{"formula": "(1 3 1)-oriented La6As5Se surface", "sg": "C2/m, monoclinic", "xc": "r2SCAN", "electron work function [eV]": 3.07}
{"formula": "(0 0 1)-oriented YIrZn2 surface", "sg": "Cmcm, orthorhombic", "xc": "r2SCAN", "electron work function [eV]": 4.07}